Calculated properties

Calculations on Cu₆Ge (space group R3̄m) (on the lattice of Cu6Sn) with r2SCAN yield a nearest-neighbor distance averaged over all atoms of 2.530 Å and an average distance from the Ge site to its 8 nearest neighbors of 2.572 Å.
With r2SCAN, we obtain for Ga5Al3Bi8 (space group R3m) (on the lattice of Ga5Al3Sb8) a nearest-neighbor distance averaged over all atoms of 2.664 Å and an average distance from the Bi site to its 4 nearest neighbors of 2.665 Å.
Calculations on Nb2TaV2Al (space group C2/m) (+1.5% shear strain between [001] and [010]) with r2SCAN yield a nearest-neighbor distance averaged over all atoms of 2.655 Å, a shortest Ta–neighbor distance in the first coordination shell of 2.526 Å and a longest Ta bond length in the first coordination shell of 3.079 Å.
Calculations on Br₄Mo (space group C2/m) (+1.6% uniaxial strain along [001], other dimensions held) with r2SCAN+rVV10 yield a nearest-neighbor distance averaged over all atoms of 2.507 Å, a shortest Br–neighbor distance in the first coordination shell of 2.460 Å and a longest Br bond length in the first coordination shell of 2.654 Å.
Calculations on B₂CNi₂Y (space group I4/mmm) (+1.5% shear strain between [001] and [100]) with r2SCAN yield a nearest-neighbor distance averaged over all atoms of 1.853 Å, a shortest Ni–neighbor distance in the first coordination shell of 2.072 Å and a longest Ni bond length in the first coordination shell of 2.084 Å.
Calculations on AlAuCd₂Te₄ (space group I4̄2m) (on the lattice of AgCd2AlTe4) with PBEsol yield a nearest-neighbor distance averaged over all atoms of 2.701 Å and an average distance from the Au site to its 4 nearest neighbors of 2.735 Å.
With r2SCAN, we obtain for MoRb₄S₄ (space group P4̄3m) (+3.6% shear strain between [110] and [001]) a nearest-neighbor distance averaged over all atoms of 2.782 Å, a shortest Mo–neighbor distance in the first coordination shell of 2.317 Å and a longest Mo bond length in the first coordination shell of 2.318 Å.
Calculations on AuF₆Rb (space group R3̄m) with HSE06 (remark: doubtful: two programs disagree under PBEsol) yield a nearest-neighbor distance averaged over all atoms of 2.045 Å, a lattice parameter a of 7.896 Å and an average distance from the Au site to its 6 nearest neighbors of 1.903 Å.
With r2SCAN+D3(BJ), we obtain for Bi₂S₄Sr (space group R3̄m) (on the lattice of CaBi2S4) a nearest-neighbor distance averaged over all atoms of 2.802 Å and an average distance from the Sr site to its 6 nearest neighbors of 2.920 Å.
Calculations on Al₂As₂Ga₃P₃ (space group R3m) (on the lattice of In3Al2P3As2) with r2SCAN yield a nearest-neighbor distance averaged over all atoms of 2.495 Å and an average distance from the Ga site to its 4 nearest neighbors of 2.516 Å.
Calculations on FePdPt₂ (space group Pmmm) (on the lattice of FePt2Ni) with PBEsol yield a nearest-neighbor distance averaged over all atoms of 2.614 Å and an average distance from the Pd site to its 12 nearest neighbors of 2.664 Å.
With r2SCAN, we obtain for In4NAs3 (space group P3m1) (on the lattice of In4NP3) a nearest-neighbor distance averaged over all atoms of 2.404 Å and an average distance from the As site to its 4 nearest neighbors of 2.531 Å.
Calculations on Br₃InK (space group R3̄) (on the lattice of KInCl3) with r2SCAN yield a nearest-neighbor distance averaged over all atoms of 2.778 Å and an average distance from the Br site to its first coordination shell of 2.651 Å.
With PBEsol, we obtain for As₂MnO₆ (space group P3̄1m) (spins 120° spiral) a nearest-neighbor distance averaged over all atoms of 1.891 Å.
Calculations on S₂V (space group Pa3̄) (spins tetrahedral) with PBEsol yield a nearest-neighbor distance averaged over all atoms of 2.258 Å.
Calculations on Ni4Cu3 (space group I4/mmm) (on the lattice of Zn4Cu3) with PBEsol yield a nearest-neighbor distance averaged over all atoms of 2.508 Å and an average distance from the Ni site to its 14 nearest neighbors of 2.694 Å.